Crystal, Symmetry, System, Functional, Remark, Result
the product complex of the gas-phase ligand exchange RhCl3 + AlI3 → RhCl2I + AlClI2, -, singlet, PW6B95-D3(BJ)//ωB97X-D3(BJ), not checked against measurements; a ground state's spin is unsure, enthalpy at 298 K relative to the separated reactants -281.4 kJ/mol
zinc-blende AsGa, -, "N interstitial, charge -1, atom: N with 1 As at 1.84 Å and 2 Ga at 1.87 to 1.91 Å, part of the defect", HSE06 ΔSCF on r2SCAN geometries, such values missed their lab check; one k-point can split like atoms by about 0.3 eV, core-level N 1s binding-energy shift (relative to N on As's site at charge 0) -1.99 eV
gas-phase reaction CrF2 → CrF + F, -, -, a collision-limit estimate on r2SCAN-D4//PBE0-D3(BJ), not checked against measurements, log10 of an upper bound on the high-pressure rate constant in s⁻¹ (200 °C) -38.8; log10 of an upper bound on the high-pressure rate constant in s⁻¹ (300 °C) -29.3; log10 of an upper bound on the high-pressure rate constant in s⁻¹ (400 °C) -22.5
unsupported (011) nanosheet comprising 8 cationic layers of orthorhombic Pca21-HfO2, -, "polar direction c, 37 Å² surface cell with 2 H⁺ attached to the negative face and 2 OH⁻ to the positive face", r2SCAN+rVV10, not checked against measurements; it may have no barrier to the lower form; only metastable, mean bond length of O bound to 2 cations (at the polarization's negative face) 2.03 Å; mean Bader charge of O bound to 2 cations (at the polarization's negative face) -1.29 e; mean bond length of O bound to 3 cations (at the polarization's negative face) 2.14 Å; mean Bader charge of O bound to 3 cations (at the polarization's negative face) -1.33 e; mean bond length of OH bound to 2 cations (at the polarization's negative face) 2.21 Å; mean Bader charge of OH bound to 2 cations (at the polarization's negative face) -0.71 e
"e + MoO2F2 → F + MoO2F+ + 2e (dissociative ionization, gas phase)", -, -, B2GP-PLYP-D3(BJ)//ωB97X-D3(BJ), not checked against measurements, thermochemical threshold energy at 0 K 14.99 eV
GaInO4Zn, #10, "vanadium dopant on a Ga site, cation-ordered cell, minimum-energy defect configuration for every charge state", r2SCAN, not checked against measurements, relaxation volume (charge 0) 1.8 Å³
dried a-SiO2 substrate with strained Si exposed at the surface and free OH at 1.4 groups/nm², -, "reaction BCl3 → BCl2* + Cl*, 1.45 nm² supercell", ωB97M-V//r2SCAN+rVV10, r2SCAN+rVV10 missed its lab check on barriers; one patch of a glass that a learned potential made; the slab has a lower form, activation barrier (from the adsorbed state) 0.36 eV; transition-state energy (relative to the separated reactants) -0.31 eV
diamond cubic Si, Fd-3m, "S on Si's site next to interstitial F, charge +1, C1 symmetry", RPBE at r2SCAN's lattice, -, "bond length F-Si (at the defect, 64-site cell, one k-point) 1.641 Å; mean distance from S to 3 Si neighbours (for the defect's S, 64-site cell, one k-point) 2.310 Å"
the gas-phase dissociative electron attachment e⁻ + SiH2(tBu) → SiH2⁻ + tBu, -, -, PBE0-D3(BJ)//ωB97X-D3(BJ), not checked against measurements, thermochemical threshold energy at 0 K 1.18 eV
beta-Si3N4, P63/m, "P on N's site, on the N site with 3 Si neighbours at a mean 1.74 Å, net spin 0 μB at charge 0 and 1 μB at charge -1", DD-r2SCAN, one charge is never the lowest (negative U); such values missed their lab check, vertical emission energy if radiative (electron capture at charge 0) 0.09 eV; vertical photoionization energy (electron release from charge -1) 3.13 eV; vertical emission energy if radiative (hole capture at charge -1) 3.82 eV; vertical photoionization energy (hole release from charge 0) 6.86 eV
the reaction RhO(hfac)* → Rh(hfac)* + O* on Rh(211), -, hfac: hexafluoroacetylacetonate, r2SCAN+rVV10//rev-vdW-DF2, this method puts whole depositions too far uphill; the slab's lower magnetic state isn't used, reaction energy (each species adsorbed separately) 0.10 eV
amorphous In-Ga oxide (In:Ga = 1:2), -, "Ga atom (neighbours O at 1.87, 1.97, 2.03 and 2.10 Å; H at 1.55 Å; nearest metal Ga at 2.78 Å; 1.55 Å from the defect) at interstitial H (charge -1; as H on metal; nearest metals Ga at 1.5 Å, Ga at 2.2 Å, Ga at 2.8 Å, Ga at 3.1 Å and Ga at 3.7 Å)", LAK on r2SCAN geometries, such values missed their lab check; a learned potential made the glass; usually not the lowest form at this charge; includes a lasting rearrangement of the glass, quadrupole coupling C_Q of ⁷¹Ga -29.6 MHz; field-gradient asymmetry η 0.23